First-principles data

crystal, symmetry, measured, method, calculated bandgap [eV]
silver copper iodide (AgCuI2), "P4/nmm, No. 129", -, hybrid DFT (HSE06), 2.3
thallium vanadium selenide (Tl3VSe4), "I-43m, No. 217", -, r2SCAN+rVV10, 1.8
NaAl2TaN4, R-3m, -, hybrid DFT (HSE06), 1.9
Sr2AcN2Cl, "P-3m1, No. 164", -, hybrid DFT (HSE06), 1.9
tungsten oxide (WO2), "P63/mmc, No. 194", -, r2SCAN+U, 1.1
BaPd2P2, P4/mmm, -, DFT (r2SCAN), 0.0
ScCl2F, Immm, -, hybrid DFT (HSE06), 5.0
IrSbS, Pmn21, -, DD-r2SCANH with spin-orbit coupling, 1.1
strontium calcium chloride (Sr2CaCl6), "P-62m, No. 189", -, hybrid DFT (HSE06), 5.9
copper indium chloride (Cu3InCl6), "P31m, No. 157", -, hybrid DFT (HSE06), 2.0
tin iridium telluride (Sn3Ir2Te3), "R-3, No. 148", -, hybrid DFT (HSE06), 0.6
SrTeO3, "R3c, No. 161", -, DD-r2SCANH with spin-orbit coupling, 4.8
Na2RuONBr5, "Pmn21, No. 31", -, hybrid DFT (HSE06), 3.1
MgRhCuSn intermetallic, "F-43m, No. 216", -, r2SCAN+rVV10, 0.0
BN, P-6m2, "BN (hexagonal, P63/mmc): band gap = 6.4 eV (approximate)", G0W0 with spin-orbit coupling, 6.1
calcium beryllium silicide (CaBe2Si2), "I4/mmm, No. 139", -, DFT (PBEsol), 0.0
K3NpO4(OH)2, "Pccn, No. 56", -, DFT (r2SCAN), 1.6
LaAgCdAs2, P3m1, -, DD-RSH-CAM with spin-orbit coupling, 0.8
BiB3S6, "R3, No. 146", -, r2SCAN+rVV10, 2.5
barium palladium germanide (BaPd4Ge12), "Im-3, No. 204", -, DFT (r2SCAN), 0.0
RbSiHF6, "P1, No. 1", -, DFT (r2SCAN), 8.0
lutetium platinum telluride (Lu5PtTe4), "R-3m, No. 166", -, r2SCAN+rVV10, 0.0
cobalt palladium phosphide (CoPdP), "P4/nmm, No. 129", -, DFT (r2SCAN), 0.0
Rb8Ge3S8, "Cm, No. 8", -, r2SCAN+rVV10, 2.1